Task: estimate the PBEsol result for Au$_2$Ge$_3$ (space group P6$_3$/mmc, #194).
Answer: lattice parameter along the a axis 4.271 Å, lattice parameter c 12.46 Å, crystal density 10.32 g cm⁻³ and average nearest-neighbor distance 2.646 Å

Task: estimate the PBEsol result for CdMn3Se2Te2 (space group R3m) (at 1 GPa) (remark: not the ground state).
Answer: lattice parameter along the a axis 4.265 Å, lattice parameter c 41.92 Å, crystal density 5.207 g cm⁻³, average nearest-neighbor distance 2.566 Å, smallest first-neighbour distance of selenium 2.481 Å and distance from selenium to the furthest atom in its first coordination sphere 2.622 Å